Computed values

Task: estimate the r²SCAN+rVV10 result for SiP in P-3m1.
Answer: magnetic moment 0.0 μB per atom

Q: What does DFT (r2SCAN) give for O6PtSrTe in P312, trigonal?
A: The magnetic moment is 0.0 μB per atom.

Task: estimate the DFT (r2SCAN) result for BiKO6Ti2 in P4mm, tetragonal.
Answer: formation energy -2.7 eV per atom

Task: estimate the r²SCAN, quasi-harmonic to first order result for As2MgSi in Pna21, orthorhombic.
Answer: thermal expansion along c at 300 K by r2SCAN 3.5 10⁻⁶/K